Calculated properties

trigonal Ge1 Mg1 O6 Te1 (space group #149) by SevenNet-l3i5 (machine-learned potential) -> G_VRH 61.18 GPa, Young's modulus (Voigt–Reuss–Hill average) 155.4 GPa, elastic stiffness c11 263.9 GPa, elastic stiffness c12 110.7 GPa, elastic stiffness c13 46.92 GPa, elastic stiffness c33 145.7 GPa